Simulation summary

Compound; Space group; Case; Theory; Remark; Result
freestanding anatase-phase (I41/amd) TiO2 nanosheet with (001) faces and 4 cation layers; -; pristine surface; r²SCAN+rVV10; "not checked against measurements; these methods wrongly put other TiO2 phases below rutile"; "energy relative to bulk rutile (P42/mnm) 599.5 meV per cation; energy of the parent bulk crystal relative to bulk rutile (P42/mnm) -4.3 meV per cation"
the aqueous cleavage of the Si-N bond of Si(OH)-NH at a corner of the cage Si4(NH)6, whose other corners bear H (a cluster model of silicon nitride) by F⁻; -; 3 further explicit waters, etchant at 1 mol/L, associative path; ωB97M-V/SMD//B3LYP-D4; "this method missed its lab check; ωB97M-V's Si-N barriers are far below those from measured etch rates"; "maximum Gibbs energy rise from the reactants or any minimum to a later transition state at 25 °C 51.8 kJ/mol; log₁₀(k_TST/s⁻¹) per bond (25 °C, [etchant] = 1 M) 3.7; decimal logarithm of the second-order Eyring rate coefficient per bond in dm³ mol⁻¹ s⁻¹ at 25 °C and infinite dilution 3.7"
N at a subsurface interstitial site of Mo(110); -; 5.3 N/nm² adlayer (3 per cell), weakest-bound atom placed in its most stable position at most 2.15 Å beneath the surface, all others adsorbed; rev-vdW-DF2; this method missed its lab check on pure metals; energy relative to adsorbed N 1.31 eV
amorphous InGaZnO4 (cooled at 270 K/ps); -; "O atom (bonded to 1 In, 1 Ga and 1 Zn; 3.04 Å from the defect) at an O vacancy (charge 0; the missing O was bonded to 1 In, 1 Ga and 2 Zn; nearest metals Ga at 1.5 Å, Zn at 1.8 Å, In at 2.3 Å, Zn at 2.6 Å and Ga at 3.4 Å)"; LAK on r²SCAN geometries; "such values missed their lab check; a learned potential made the glass; the structure isn't a minimum in HSE06; includes a lasting rearrangement of the glass"; ¹⁷O QCC (C_Q) 4.17 MHz
α-cristobalite SiO2(101) with 4.9 single silanols per nm²; -; "band of the Si-O stretch of OH bonded to Si (mixed with the motion of the slab's own bonds; bend of OH bonded to Si; the higher in wavenumber of 2 such; one mode per cell) at the reacting site after the step O-H* + SiPh(OMe)3 → O-SiPh(OMe)2* + MeOH, 1.6 nm² cell"; PBEsol; "such values missed their lab check in r2SCAN+rVV10; the product may have lower forms"; harm. freq. 1004 cm-1
orthorhombic SnTiSb; Fddd, orthorhombic; structure optimized with r2SCAN, axes chosen so that c > b > a; PBEsol + Boltzmann transport with a constant mean free path; "the same calculation in r2SCAN missed its lab check; the mean Hall coefficient's sign depends on the scattering that is assumed"; "ordinary Hall coefficient R0 at 295 K in a weak field parallel to a (negative for electron-like carriers) 3.83 ×10⁻¹⁰ m³/C; ordinary RH at 295 K (H ∥ b, low-field limit, negative if electron-like) -3.02 ×10⁻¹⁰ m³/C; RH (ordinary, B → 0, B ∥ c, T = 295 K, negative if electron-like) 2.49 ×10⁻¹⁰ m³/C; directional mean of the ordinary Hall coefficient for ωcτ ≪ 1 at 295 K (RH < 0 for electrons) 1.10 ×10⁻¹⁰ m³/C"
B20 AlPt; -; orientation-averaged, single crystal, diffuse surface scattering (p = 0); RPBE + a Boltzmann size-effect model; "not checked against measurements; its bulk resistivity comes from a calculation that missed its lab check; leaves out conduction by topological surface states"; "295 K resistivity of a 5 nm-thick film 56.7 μΩ-cm; 295 K resistivity of a 10 nm-thick film 41.6 μΩ-cm; 295 K resistivity of a 20 nm-thick film 33.2 μΩ-cm; 295 K resistivity of a 50 nm-thick film 28.0 μΩ-cm"
wurtzite-type Al0.67Sc0.33N containing Si at 18.8% of cation sites and charge-balancing cation vacancies at 6.25% of cation sites; -; cell and ions relaxed to zero stress, single Al20Sc16Si9N48 SQS cell; r2SCAN; -; longitudinal acoustic velocity along c (open circuit) 8.53 km/s
the reaction SiH3Br* → SiH3* + Br* on Si-terminated tetragonal MoSi2(112); -; -; r²SCAN+rVV10//rev-vdW-DF2; not checked against measurements; energy change of the surface reaction, each species adsorbed on its own -1.34 eV
NH2/NH-terminated β-Si3N4(0001) (6.0 NH2 nm⁻², 6.0 NH nm⁻²); -; "band of the Si-N stretch of NH2 bonded to Hf and Si (mixed with the motion of the slab's own bonds; 4 modes per cell) at the reacting site after the step N-HfCl3* + NH3 → N-HfCl2(NH2)* + HCl (earlier: HfCl4 binds at N-H and loses Cl as HCl), computational cell 1.5 nm² in area"; PBEsol; "not checked against measurements; the product may have lower forms; less sure, as it couples to atoms that were held; rough, from few k-points"; sum of the two in-plane components of the infrared intensity per cell 680 km/mol
Ta(NH2)F4* → Ta(NH2)F3* + F* on the N-terminated ε-TaN(10-11) surface; -; -; optB88-vdW//rev-vdW-DF2; the same calculation in rev-vdW-DF2 missed its lab check; reaction barrier measured from the adsorbed reactant 0.26 eV
clean Si(001)-2×1, with its top two layers of Ge; -; "reaction SiHCl3(g) → SiHCl2* + Cl* (dissociative adsorption; the two halves go to the two atoms of one dimer) at whichever two nearby dimer atoms give the lowest path (bare Ge and bare Ge), 2.36 nm² cell"; rev-vdW-DF2//r²SCAN+rVV10; not checked against measurements; "E_ads of the unreacted molecule (negative = bound) -0.37 eV; E_rxn (product vs. separated reactants) -1.37 eV"
the reaction WO2Br2* → WO2Br* + Br* on W(110); -; -; RPBE//rev-vdW-DF2; -; ETS − E(gas-phase reactant) -2.63 eV
CoSb2-type rhodium diphosphide; -; -; optB88-vdW//rev-vdW-DF2; not checked against measurements; "harmonic Gibbs free energy of formation at 200 °C from solid Rh and black phosphorus -0.620 eV per atom; harmonic Gibbs free energy of formation at 300 °C from solid Rh and black phosphorus -0.613 eV per atom; harmonic Gibbs free energy of formation at 400 °C from solid Rh and black phosphorus -0.607 eV per atom"
polar Pca2₁ orthorhombic ZrO2; -; (101) film, equibiaxial strain 0%, single domain, long axis labelled 1, polarization axis labelled 3 with its sense taken from the fluorite parent; r²SCAN+rVV10; not checked against measurements; "elastic stiffness constant C11 379 GPa; elastic stiffness constant C22 389 GPa; elastic stiffness constant C33 375 GPa; elastic stiffness constant C23 126 GPa; elastic stiffness constant C13 111 GPa; elastic stiffness constant C12 148 GPa"
monoclinic Al7GaN8; Cm, monoclinic; Zn incorporated on the Al sublattice, alloy with ordered site occupancy, 2a crystallographic site with 4 adjacent nitrogen atoms, 1.90 Å away on average; r2SCAN; -; net atomic charge of Zn from Bader analysis, defect charge state -1 1.09 e